{"formula": "IrPd", "sg": "R-3m", "xc": "r2SCAN", "mean density of states in a window of roughly ±0.2 eV centred on E_F [states/eV per atom]": 1.227, "average v_F [10⁵ m/s]": 4.754, "free-carrier plasma energy averaged over all directions [eV]": 8.004, "intraband plasma frequency ω_p (E ∥ ab) [eV]": 7.935, "unscreened plasma frequency along c [eV]": 8.141, "orientationally averaged ρλ figure of merit [10⁻¹⁶ Ω m²]": 4.704}